Simulation summary

## rutile (TiO2), Ti-site Co, charge -1, spin 2, about D2h symmetry, nucleus: Ti with 6 O at 1.90 to 1.99 Å, 2.93 Å from the atom with the most spin, mean of 2 alike
HSE results
remark: hardly checked against measurements for such a metal; the ground state is unsure
⁴⁷Ti Fermi contact term a_iso: 0.39 MHz
⁴⁷Ti anisotropic hyperfine coupling b (A∥ = a + 2b): -0.15 MHz